First-principles data

1. Fe2P-type CoNiP(11-21): the study of adsorption in BEEF-vdW (on RPBE's structures) σ_BEEF-vdW(ΔE_ads(N)) 0.27 eV, σ_BEEF-vdW(ΔE_ads(O)) 0.27 eV, σ_BEEF-vdW(ΔE_ads(N) − ΔE_ads(O)) 0.19 eV